First-principles data

r2SCAN+rVV10 run on bare m-HfO2(-111) surface, surface Hf atom (bonded to 6 O, and to O of the adsorbate; 0.9 Å below the adsorbate-free surface's top heavy atom; one of 2 alike) beside intact adsorbed CoCp(CO)2, coverage 0.76 × 10¹⁴ cm⁻² finished: d_min(Hf–O) = 2.06 angstrom, Hf-O bond length (max) = 2.34 angstrom, Hf–O bond length to the adsorbate = 2.13 angstrom